Cs1 F6 Hg1 Rb1 (P3m1) / r2SCAN / enthalpy of formation -1.95 eV per atom
Au<sub>4</sub>PdSn<sub>3</sub> (Pmm2) / PET-MAD-S 1.6 (machine-learned potential) / volume 21.8 Å³ per atom
Sr<sub>2</sub>AlAsO<sub>6</sub> (Fm-3m), uniaxially strained by +1% along [111] / LDA / calculated direct band gap 1.062 eV
In<sub>2</sub>S<sub>2</sub>Te (I4<sub>1</sub>md) / PBEsol (remark: doubtful) / orientationally averaged effective hole mass (harmonic average) 2.196 m0
GaAl<sub>3</sub>N<sub>3</sub>As (P3m1), -0.8% equibiaxial strain in (0001) / r2SCAN (remark: doubtful: the k-mesh, or the interpolation on it, may be too coarse) / c-axis lattice parameter 11.14 angstrom / strain perpendicular to the (0001) plane 0.486 %
LiScAlBiO<sub>6</sub> (R3) / PBEsol / calculated VBM–CBM gap 1.27 eV
MgCdSe2 (I-42d) / PBEsol / static dielectric constant κ 8.8
SrScF5 (P-1), on the lattice of SrAuF5 / GW (G₀W₀@HSE06) / calculated direct band gap 8.806 eV
AgPt<sub>2</sub>Cu (Pmmm) / EAM (force field) (remark: without LO-TO splitting) / highest Γ-point phonon frequency 211 cm-1
SrRuIrAs<sub>2</sub> (I-4m2) / LDA / volume 19.2 Å³ per atom
Y<sub>4</sub>GaAs<sub>5</sub> (Imm2) / HISS+SOC / calculated direct band gap 2.247 eV / orientationally averaged effective hole mass (harmonic average) 0.967 m0
A15 Nb<sub>3</sub>Au / SCAN / density of states within about 0.4 eV of the Fermi energy 1.137 states/eV per atom
WSTe (R3m), -0.5% equibiaxial strain in (0001) / rev-vdW-DF2 / strain energy 0.794 meV/atom / mean in-plane stress σ<sub>∥</sub> (positive = tensile) -1.063 GPa
BAlAs<sub>2</sub> (Pmm2) / r2SCAN / volume 18.0 Å³ per atom
GeSi<sub>3</sub> (R3m), -1.6% equibiaxial strain in (0001) / HSE06 / calculated VBM–CBM gap 0.95 eV
Ga<sub>2</sub>Sb<sub>2</sub>TeS<sub>3</sub>Se<sub>2</sub> (P1) / r2SCAN (remark: without LO-TO splitting) / highest Γ-point phonon frequency 346 cm-1